Calculated properties

With r²SCAN, we obtain for an O atom (bonded to 2 In and 1 Ga; 1.70 Å from the defect) at interstitial H (charge -1; as a hydroxyl; nearest metals Ga at 2.5 Å, In at 2.7 Å, In at 2.8 Å, In at 3.0 Å and Ga at 3.0 Å) in amorphous In-Ga-Zn oxide (In:Ga:Zn = 2:3:1) (remark: such values missed their lab check; a learned potential made the glass; it may ionize in a larger cell; metals trap two of the electrons, and in HSE06 such forms are almost never as stable as charge +1) a ¹⁷O NMR quadrupolar coupling parameter C_Q of -3.21 MHz and an asymmetry η_Q of the quadrupole coupling tensor of 0.77. With LAK on r2SCAN geometries, we obtain for an O atom (bonded to 2 Ga; 3.53 Å from the defect) at an O vacancy holding one H (charge +1; as H on metal; the missing O was bonded to 2 In and 1 Ga; nearest metals Ga at 1.7 Å, In at 2.1 Å, In at 2.3 Å, Ga at 3.4 Å and Ga at 3.5 Å) in amorphous InGaO_x (In/Ga = 1/2) (remark: such values missed their lab check; a learned potential made the glass; the sign means little, as η is near 1) a ¹⁷O NMR quadrupolar coupling parameter C_Q of -4.75 MHz. With HSE06 on r2SCAN geometries, we obtain for an O atom (bonded to 3 In and 1 Ga; 3.40 Å from the defect) at interstitial H (charge -1; as a hydroxyl; nearest metals In at 2.6 Å, In at 2.6 Å, In at 2.6 Å, Ga at 2.8 Å and In at 2.9 Å) in amorphous In-Ga oxide (In:Ga = 2:1) (remark: such values missed their lab check; a learned potential made the glass; it may ionize in a larger cell; metals trap two of the electrons, and in HSE06 such forms are almost never as stable as charge +1) a ¹⁷O NMR quadrupolar coupling parameter C_Q of -1.86 MHz. Calculations on an O atom (bonded to 3 Ga at 1.85 to 2.02 Å) in amorphous GaZnO_x (Ga/Zn = 5/1) (defect-free, quenched sample 8) with r²SCAN (remark: such values missed their lab check; a learned potential made the glass) yield a ¹⁷O NMR quadrupolar coupling parameter C_Q of 4.61 MHz and an asymmetry η_Q of the quadrupole coupling tensor of 0.51. Calculations on an O atom (bonded to 1 In and 2 Ga; 2.50 Å from the defect) at an O vacancy (charge +2; the missing O was bonded to 3 Ga; nearest metals Ga at 1.9 Å, Ga at 2.2 Å, Ga at 2.8 Å, Ga at 3.0 Å and Ga at 3.3 Å) in amorphous In-Ga oxide (In:Ga = 1:5) with r²SCAN (remark: such values missed their lab check; a learned potential made the glass; includes a lasting rearrangement of the glass; the sign means little, as η is near 1) yield a ¹⁷O NMR quadrupolar coupling parameter C_Q of -4.38 MHz and an asymmetry η_Q of the quadrupole coupling tensor of 0.97. With HSE06 on r2SCAN geometries, we obtain for an O atom (bonded to 3 In and 1 Zn; 3.43 Å from the defect) at an O vacancy (charge 0; the missing O was bonded to 4 In; nearest metals In at 1.7 Å, In at 2.1 Å, In at 2.1 Å, In at 2.3 Å and Ga at 3.3 Å) in amorphous mixed oxide of indium, gallium and zinc in the atomic proportions 3:2:1 (remark: such values missed their lab check; a learned potential made the glass) a ¹⁷O NMR quadrupolar coupling parameter C_Q of 1.18 MHz. With LAK on r2SCAN geometries, we obtain for an O atom (bonded to 3 Ga and 1 Zn; 3.16 Å from the defect) at an O vacancy (charge 0; the missing O was bonded to 3 Ga; nearest metals Ga at 1.3 Å, Ga at 1.8 Å, Ga at 2.9 Å, Zn at 3.4 Å and Ga at 3.5 Å) in amorphous Ga-Zn oxide (Ga:Zn = 2:1) (remark: such values missed their lab check; a learned potential made the glass; includes a lasting rearrangement of the glass; the sign means little, as η is near 1) a ¹⁷O NMR quadrupolar coupling parameter C_Q of -2.54 MHz.